Calculated properties

DFT (r2SCAN) run on Au₃P₁₁ in Cm finished: elastic constant C46 = -1.0 GPa
DFT (r2SCAN) run on half-Heusler ScNiSb finished: elastic constant C11 = 218 GPa, elastic constant C12 = 60.6 GPa, elastic constant C44 = 71.5 GPa
DFT (r2SCAN) run on Zr₂RuPdSb₂ in I4̄2d finished: elastic constant C11 = 218 GPa, elastic constant C12 = 101 GPa, elastic constant C13 = 101 GPa, elastic constant C33 = 223 GPa, elastic constant C44 = 67.3 GPa, elastic constant C66 = 65.4 GPa
DFT (r2SCAN) run on CaNbO2N in Pmc21 finished: elastic constant C11 = 331 GPa, elastic constant C12 = 94.7 GPa, elastic constant C13 = 88.6 GPa, elastic constant C22 = 262 GPa, elastic constant C23 = 71.3 GPa, elastic constant C33 = 226 GPa
DFT (r2SCAN) run on Pb₃ZrTi₂O₉ in Cm finished: elastic constant C11 = 118 GPa, elastic constant C12 = 66.2 GPa, elastic constant C13 = 64.5 GPa, elastic constant C22 = 250 GPa, elastic constant C23 = 78.1 GPa, elastic constant C33 = 232 GPa
r2SCAN+rVV10 and r2SCAN run on Ga₂TeSe₂ in Cc finished: elastic constant C46 = -1.4 GPa
r2SCAN and HSE06 run on CaYO₂(O₂) in Cm finished: elastic constant C44 = 35.0 GPa, elastic constant C55 = 45.7 GPa, elastic constant C66 = 5.8 GPa, elastic constant C15 = -15.1 GPa, elastic constant C25 = 16.3 GPa, elastic constant C35 = 13.7 GPa
DFT (r2SCAN) run on La₃MgAlS₇ in P6₃ finished: elastic constant C11 = 110 GPa, elastic constant C12 = 35.8 GPa, elastic constant C13 = 46.0 GPa, elastic constant C33 = 66.3 GPa, elastic constant C44 = 37.1 GPa
r2SCAN and HSE06 run on SrCrSeO₆ in C2 finished: elastic constant C46 = -25.3 GPa
r2SCAN+U and HSE06 run on LiCaUF8 in I-4 finished: elastic constant C11 = 73.5 GPa, elastic constant C12 = 31.1 GPa, elastic constant C13 = 32.3 GPa, elastic constant C33 = 94.4 GPa, elastic constant C44 = 17.4 GPa, elastic constant C66 = 6.1 GPa
DFT (r2SCAN) run on LaY₇O₁₂ in I2₁2₁2₁ finished: elastic constant C11 = 212 GPa, elastic constant C12 = 109 GPa, elastic constant C13 = 110 GPa, elastic constant C22 = 211 GPa, elastic constant C23 = 110 GPa, elastic constant C33 = 215 GPa
DFT (r2SCAN) run on ordered Cd₀.₅Zn₀.₅O in Pna2₁ finished: elastic constant C11 = 163 GPa, elastic constant C12 = 119 GPa, elastic constant C13 = 101 GPa, elastic constant C22 = 170 GPa, elastic constant C23 = 109 GPa, elastic constant C33 = 160 GPa